NbVO5 (Pnma), point defect Cu_i; r2SCAN; relaxation volume of one Cu interstitial 0.2 Å^3; change in total magnetic moment of the cell on adding one Cu atom 0.00 Bohr magnetons
Tl2Ge2O7 (C2/m), point defect Cu_i; r2SCAN; relaxation volume of one Cu interstitial 14.1 Å^3; change in total magnetic moment of the cell on adding one Cu atom 0.00 Bohr magnetons
Li3Zn4NbS8 (P2), point defect Cu_i; r2SCAN; relaxation volume of one Cu interstitial 3.2 Å^3; change in total magnetic moment of the cell on adding one Cu atom 1 Bohr magnetons
V4WMo3O22 (Cc), interstitial Cu; r2SCAN+U; relaxation volume of one Cu interstitial 17.6 Å^3; change in total magnetic moment of the cell on adding one Cu atom 1.8 Bohr magnetons
Li10PbHg5Sn4Te20 (I-4), interstitial Cu; r2SCAN+rVV10 (remark: with one Li atom pushed out of its site); relaxation volume of one Cu interstitial 5.3 Å^3
MgCdTeSe (R3m), point defect Cu_i; r2SCAN+rVV10; relaxation volume of one Cu interstitial 9.6 Å^3; change in total magnetic moment of the cell on adding one Cu atom 0.00 Bohr magnetons
high-temperature BaGeO3, point defect Cu_i; r2SCAN; relaxation volume of one Cu interstitial 19.5 Å^3; change in total magnetic moment of the cell on adding one Cu atom 0.00 Bohr magnetons
Mg6Ti9N16 (R-3m), interstitial Cu; r2SCAN; relaxation volume of one Cu interstitial 0.4 Å^3; change in total magnetic moment of the cell on adding one Cu atom 0.00 Bohr magnetons
CaTe2O7 (Imma), point defect Cu_i; r2SCAN; relaxation volume of one Cu interstitial 6.2 Å^3; change in total magnetic moment of the cell on adding one Cu atom 0.35 Bohr magnetons
In4Se5S (I-4m2), point defect Cu_i; r2SCAN+rVV10; relaxation volume of one Cu interstitial 2.0 Å^3; change in total magnetic moment of the cell on adding one Cu atom 0.00 Bohr magnetons
Rb7LiHf22Te48 (P1), point defect Cu_i; r2SCAN+rVV10; relaxation volume of one Cu interstitial -0.9 Å^3
Sc4Se5S (F222), interstitial Cu; r2SCAN+rVV10; relaxation volume of one Cu interstitial 0.5 Å^3; change in total magnetic moment of the cell on adding one Cu atom 0.00 Bohr magnetons
In4SnS8 (R3m), interstitial Cu; r2SCAN+rVV10; relaxation volume of one Cu interstitial 7.9 Å^3; change in total magnetic moment of the cell on adding one Cu atom 0.00 Bohr magnetons
LiInHfZrS6 (C2), point defect Cu_i; r2SCAN+rVV10; relaxation volume of one Cu interstitial 3.6 Å^3; change in total magnetic moment of the cell on adding one Cu atom 0.00 Bohr magnetons
Li8PbHg4Sn3Te16 (P-4), point defect Cu_i; r2SCAN+rVV10 (remark: with one Li atom pushed out of its site); relaxation volume of one Cu interstitial -7.2 Å^3